First-principles data

Q: What does HSE06 give for Sc3SbTe3 [Pm-3m]?
A: The computed band gap is 0.00 eV.

Q: What does r²SCAN+U, with HSE06's ε∞ give for orthorhombic K$_{2}$NaMnO$_{4}$ [Fddd, #70]?
A: The highest vibration at Γ, with the longitudinal shift is 863 cm⁻¹.

Q: What does DD-RSH-CAM with spin-orbit coupling give for PbAl2S4 [I422]?
A: The computed excess of the least direct gap over the band gap by DD-RSH-CAM is 0.19 eV.

Task: estimate the G₀W₀@r²SCAN result for Pt2Si [I4/mmm].
Answer: lifetime of electrons at 2 eV by G0W0 9.6 fs, inelastic mean free path of electrons at 2 eV by G0W0 11.5 nm, inelastic mean free path of electrons at 5 eV by G0W0 2.2 nm, lifetime of holes at 2 eV by G0W0 13.4 fs and inelastic mean free path of holes at 2 eV by G0W0 9.3 nm

Q: What does Boltzmann equation in r²SCAN, with Si's mass set to 72 give for rhombohedral AlSiP [R3m, #160] (temperature: 300, mass of: Si, mass: 72.0)?
A: The mean lattice thermal conductivity at 300 K by the Boltzmann equation in r2SCAN, with one element's mass changed is 53.40 W/(m K), the lattice thermal conductivity in its best direction at 300 K by the Boltzmann equation in r2SCAN, with one element's mass changed is 62.91 W/(m K), the lattice thermal conductivity in its worst direction at 300 K by the Boltzmann equation in r2SCAN, with one element's mass changed is 34.38 W/(m K), the ratio of the best direction's lattice thermal conductivity to the worst's at 300 K by the Boltzmann equation in r2SCAN, with one element's mass changed is 1.83, the mean lattice thermal conductivity with one isotope of each element at 300 K by the Boltzmann equation in r2SCAN, with one element's mass changed is 54.90 W/(m K) and the mean width of the phonons, as a share of their frequency, at 300 K by the Boltzmann equation in r2SCAN, with one element's mass changed is 0.34 %.

Q: What does PBEsol give for orthorhombic HfCrSi [Pnma, #62]?
A: The net moment is 0.00 μB per atom.

Q: What does r²SCAN+rVV10 give for trigonal FeCo$_{4}$Al [P3m1, #156]?
A: The energy of formation is -0.23 eV per atom.

Task: estimate the r2SCAN result for monoclinic SrCoRuO$_{5}$ [P2$_{1}$/c, #14].
Answer: shear modulus 59 GPa and Young's modulus 152 GPa